Computed values

Co (0001)–rock salt-type MgO (110) interface | r2SCAN+rVV10 with HSE06 band edges | electron barrier height 2.95 eV
Hf₀.₉Y₀.₁O₁.₉₅/GaN interface | r2SCAN with hybrid band edges (remark: a learned potential made the glass; this method failed a lab check: barrier for electrons) | ΔE_c (barrier for electrons) 1.896 eV